Calculations on PdAu in R-3m (+2.4% biaxial strain in the (0001) plane) with PBE yield a density of states N(E) averaged over approximately E_F ± 0.2 eV of 0.670 states/eV per atom, a mean carrier speed at the Fermi energy of 4.730 10⁵ m/s and a mean in-plane stress σ_∥ (positive = tensile) of 4.460 GPa.
With PBE, we obtain for Fe2CoNi in P4/mmm (-2.25% biaxial strain in the (001) plane, other dimensions held) a density of states N(E) averaged over approximately E_F ± 0.2 eV of 1.203 states/eV per atom, a mean carrier speed at the Fermi energy of 2.343 10⁵ m/s, an electron spin polarization in an energy window around E_F of -76.43 %, a maximum local spin moment of 2.687 Bohr magnetons and a mean in-plane stress σ_∥ (positive = tensile) of -9.883 GPa.
Calculations on L10 AuNi with WC yield a density of states N(E) averaged over approximately E_F ± 0.2 eV of 1.308 states/eV per atom, an electron spin polarization in an energy window around E_F of -65.22 % and a maximum local spin moment of 0.380 Bohr magnetons.
Calculations on δ-WN in P-6m2 (+3.6% uniaxial strain along [1-100]) with PBE yield a density of states N(E) averaged over approximately E_F ± 0.2 eV of 0.539 states/eV per atom, a mean carrier speed at the Fermi energy of 6.676 10⁵ m/s and a σ (uniaxial, tension positive) of 16.80 GPa.